{"formula": "Ni(IO3)2·4H2O", "sg": "No. 14", "experiment": "Ni(IO3)2(H2O)4 (phase not stated): formation enthalpy -401.7 kcal/mol (298 K)", "xc": "r2SCAN+rVV10", "heat of formation [eV/atom]": -0.86}
{"formula": "Mg3NiIn3Ge2", "sg": "P-62m", "xc": "r²SCAN", "imaginary part of the interband dielectric function at 0.5 eV": 11, "imaginary part of the interband dielectric function at 0.75 eV": 20, "imaginary part of the interband dielectric function at 1 eV": 41, "imaginary part of the interband dielectric function at 1.25 eV": 30, "imaginary part of the interband dielectric function at 1.5 eV": 49, "imaginary part of the interband dielectric function at 2 eV": 36}